First-principles data

compound	symmetry	theory	remark	mixing enthalpy with respect to Pm SnGe$_{3}$STe$_{3}$ and Pm SnGe$_{3}$SSe$_{3}$ [meV/atom]
SnGe3STe2Se	P1	DFT (r2SCAN)	doubtful: the cell and its end members may not have kept one structure	-3.202